compound  symmetry  theory  density of electronic states g(E) within roughly 0.2 eV on either side of the Fermi level [states/eV per atom]
Hf2ZrTiN4  P4mm  HISS  0.301